formula; case; functional; remark; reaction energy (from the separated reactants to the adsorbed products) [eV]
amorphous SiO₂ with 4.1 OH per 100 Å² of surface; "reaction [C4H10O2Si]H* + MoCl5 → [C4H10O2Si]MoCl4* + HCl at a full inhibitor layer of butyltrihydroxysilane (bound by Si(nBu)(OH)3 + H* → SiC4H11O2* + H2O; 2.8 per nm²), cell footprint 1.45 nm²"; rev-vdW-DF2//r2SCAN+rVV10; "not checked against measurements; one patch of a glass that a learned potential made; the slab has a lower form"; -0.38